When Mg₂RhSi (101̄0) (space group P6₃/mmc) (7.2 Å film) is calculated with r2SCAN, the surface energy σ is 1.70 J/m2. When ScGa₂CrO₆ (space group R3) is calculated with PET-OMat-S (machine-learned potential), the G_VRH is 80.90 GPa, the modulus of elasticity (Hill average) is 211.2 GPa, the C11 is 318.2 GPa, the C12 is 148.9 GPa, the C13 is 113.2 GPa and the C33 is 259.7 GPa. We ran HSE06 on the V_S⁰ defect (site 1 of 2) in Mg₃S₂Se (space group Cc) (72-atom cell) and found that its computed largest spacing between adjacent energy levels near the Fermi level is 2.872 eV and its computed gap between the highest occupied and lowest unoccupied levels is 2.872 eV. When Mg substituting for Ga (site 1 of 3) in Ga3Al5N7As (space group Cm) (1 in 6) is calculated with HSE06 (remark: doubtful: the cell isn't fully relaxed), the density of states within about 0.4 eV of the Fermi energy is 0.015 states/eV per atom.